{"compound": "HoMgIn", "space_group": "P-62m", "method": "r2SCAN", "remark": "4f moments left out", "net magnetization [Bohr magnetons per atom]": 0.00}
{"compound": "TiOsB", "space_group": "P-62m", "method": "r2SCAN", "net magnetization [Bohr magnetons per atom]": 0.00}
{"compound": "Na3Cu3N2", "space_group": "R32", "method": "r2SCAN", "net magnetization [Bohr magnetons per atom]": 0.00}
{"compound": "Na₃Ir₄Ge₄", "space_group": "I4̄3m", "method": "r2SCAN", "net magnetization [Bohr magnetons per atom]": 0.00}
{"compound": "SrAg2Sb2", "space_group": "C2/m", "method": "PBEsol", "net magnetization [Bohr magnetons per atom]": 0.00}
{"compound": "AgGaTe2", "space_group": "I-42d", "method": "HSE06", "net magnetization [Bohr magnetons per atom]": 0.00}
{"compound": "LuTcMn₂B₂", "space_group": "Cmmm", "method": "r2SCAN", "net magnetization [Bohr magnetons per atom]": 1.01}
{"compound": "LaAlSn", "space_group": "P-6m2", "method": "r2SCAN", "net magnetization [Bohr magnetons per atom]": 0.00}
{"compound": "CaZrF₆", "space_group": "P1̄", "method": "r2SCAN", "net magnetization [Bohr magnetons per atom]": 0.00}
{"compound": "Li4MoO5", "space_group": "P-1", "method": "r²SCAN+U", "net magnetization [Bohr magnetons per atom]": 0.00}
{"compound": "TiRh₅Ir₄", "space_group": "R3̄m", "method": "r2SCAN", "net magnetization [Bohr magnetons per atom]": 0.00}
{"compound": "InI", "space_group": "Cmcm", "method": "HSE06+D3", "net magnetization [Bohr magnetons per atom]": 0.00}
{"compound": "ThHfZr₂N₄", "space_group": "R3m", "method": "r²SCAN+rVV10", "net magnetization [Bohr magnetons per atom]": 0.00}
{"compound": "KNa₅Te₂F₂", "space_group": "P4/mmm", "method": "r2SCAN", "net magnetization [Bohr magnetons per atom]": 0.00}
{"compound": "KPd3As4", "space_group": "P6/mmm", "method": "PBE", "net magnetization [Bohr magnetons per atom]": 0.00}
{"compound": "ThAu2Be2", "space_group": "I4/mmm", "method": "r2SCAN", "net magnetization [Bohr magnetons per atom]": 0.00}
{"compound": "CaSn₃As₄", "space_group": "Pm3̄m", "method": "r²SCAN+rVV10", "net magnetization [Bohr magnetons per atom]": 0.00}
{"compound": "HfTiSi", "space_group": "P4/nmm", "method": "r2SCAN", "net magnetization [Bohr magnetons per atom]": 0.00}
{"compound": "LiZrPdTl", "space_group": "F4̄3m", "method": "r²SCAN+rVV10", "net magnetization [Bohr magnetons per atom]": 0.00}
{"compound": "KHg(CN)₂I", "space_group": "Cmcm", "method": "r²SCAN+rVV10", "net magnetization [Bohr magnetons per atom]": 0.00}
{"compound": "ScTcC₂", "space_group": "R3̄m", "method": "PBE", "net magnetization [Bohr magnetons per atom]": 0.00}
{"compound": "KHF₂", "space_group": "Pnnm", "method": "HSE06", "net magnetization [Bohr magnetons per atom]": 0.00}
{"compound": "NaZnP", "space_group": "Pnma", "method": "r2SCAN", "net magnetization [Bohr magnetons per atom]": 0.00}
{"compound": "Ba₇PbCl₁₆", "space_group": "Fm3̄m", "method": "PBEsol", "net magnetization [Bohr magnetons per atom]": 0.00}